Formula & Symmetry & System & experiment & Theory & Remark & Result \\
\hline
EuAu intermetallic & Cmcm, orthorhombic & (001) biaxial strain, ε = +1.6% & - & r2SCAN & - & near-Fermi-level density of states (DOS, window half-width ≈ 0.2 eV) 1.153 states/eV per atom; average v_F 2.680 10⁵ m/s; spin polarisation near the Fermi level 56.13 %; largest local magnetic moment (spin contribution) 6.560 Bohr magnetons; strain energy E_s 2.068 meV per atom; ⟨σ_∥⟩ (tension positive) 0.877 GPa \\
L10 FeNi & P4/mmm, tetragonal & -1.2% strain applied along the [001] axis & unstrained Fe0.5Ni0.5 (alloy, Fm-3m): ordered moment = 2.6 μB (for Fe, neutron diffraction and magnetometry) & PBEsol & - & near-Fermi-level density of states (DOS, window half-width ≈ 0.2 eV) 0.633 states/eV per atom; average v_F 4.457 10⁵ m/s; spin polarisation near the Fermi level -37.32 %; largest local magnetic moment (spin contribution) 2.569 Bohr magnetons; strain energy E_s 0.816 meV per atom; σ (uniaxial, tension positive) -2.448 GPa \\
Sr2Ni2As2N & C2/m & -1% uniaxial strain along [001] & - & HSE06 & - & near-Fermi-level density of states (DOS, window half-width ≈ 0.2 eV) 0.409 states/eV per atom \\
Mg4TaAg5 & P4/mmm & - & - & TM & doubtful: it relaxed to a cell whose proportions differ from the given one's by over 8% & near-Fermi-level density of states (DOS, window half-width ≈ 0.2 eV) 0.392 states/eV per atom \\
Ca2TaIr4Si3 & P-4m2 & - & - & HSE06 & - & near-Fermi-level density of states (DOS, window half-width ≈ 0.2 eV) 0.463 states/eV per atom; Hill shear modulus 52.28 GPa; Young's modulus (Voigt–Reuss–Hill average) 141.7 GPa; c11 199.8 GPa; c12 171.8 GPa; c13 116.2 GPa \\
NiCuGaAl & F-43m & - & - & N12 & - & near-Fermi-level density of states (DOS, window half-width ≈ 0.2 eV) 0.219 states/eV per atom; average v_F 10.98 10⁵ m/s \\
CoAuSn2 & P-3m1 & - & - & LDA & - & near-Fermi-level density of states (DOS, window half-width ≈ 0.2 eV) 0.572 states/eV per atom; average v_F 6.148 10⁵ m/s \\
Fe7Pd intermetallic & Pmmm, orthorhombic & - & - & HSE06 & - & near-Fermi-level density of states (DOS, window half-width ≈ 0.2 eV) 0.362 states/eV per atom; spin polarisation near the Fermi level -43.33 %; largest local magnetic moment (spin contribution) 3.248 Bohr magnetons \\